At the DFT-PBEsol level, AgHg2InSe4 in P1, No. 1 shows a volume per atom of 28.2 Å³ per atom.
At the DFT-r2SCAN level, Mn3Ga2Si in Cmmm, No. 65 shows a volume per atom of 12.9 Å³ per atom.